Calculated properties

HISS + transition-state theory with r2SCAN prefactors gives interstitial H in amorphous In-Hf oxide (In:Hf = 5:1) (155-atom sample no. 4) (remark: a learned potential made the glass; the activation energy is too high, to judge by measurements on In-Ga-Zn oxides) a log10 of the defect diffusivity in cm²/s, charge +1, 100 °C of -20.5, a log10 of the defect diffusivity in cm²/s, charge +1, 200 °C of -16.4, a log10 of the defect diffusivity in cm²/s, charge +1, 300 °C of -13.7 and a log10 of the defect diffusivity in cm²/s, charge +1, 400 °C of -11.7. PBEsol ΔSCF on r2SCAN+rVV10 geometries gives a Sc atom (bonded to 11 C, and to O of the surface) of intact adsorbed Sc(MeCp)3 on hydroxylated α-cristobalite SiO2(101) (single silanols, 4.9 OH/nm²) (areal coverage of 0.61 per square nanometer) (remark: not checked against measurements; partly dissociated, with a bond stretched by over 18%; less sure for a transition metal in a compound) a core-level Sc 2p3/2 binding-energy shift (relative to Sc bonded to 15 C in gaseous Sc(MeCp)3) of -0.57 eV. DFT-r2SCAN predicts that Ti at the Σ13 (510)[001] STGB in fcc Al (area per solute atom of 1.22 nm²) (remark: only its sign was checked against measurements; may depend on the cell's size) has an effect of solute on work of separation, per solute atom, Rice-Wang (positive = cohesion-enhancing, negative = embrittling), without solute rearrangement to other surface sites of 1.17 eV and a Δ(2γ_int), solute left at its as-cleaved site of 0.15 J/m2. binary-encounter-Bethe (BEB) theory on G0W0 levels//ωB97X-D3(BJ) gives gaseous HfF(OH)3 (name: fluorotrihydroxohafnium) (remark: not checked against measurements) a Maxwellian-averaged ionization rate coefficient at an electron temperature of 2 eV of 1.3e-16 m³/s, a Maxwellian-averaged ionization rate coefficient at an electron temperature of 3 eV of 1.4e-15 m³/s, a Maxwellian-averaged ionization rate coefficient at an electron temperature of 5 eV of 1.1e-14 m³/s and a Maxwellian-averaged ionization rate coefficient at an electron temperature of 10 eV of 6.6e-14 m³/s.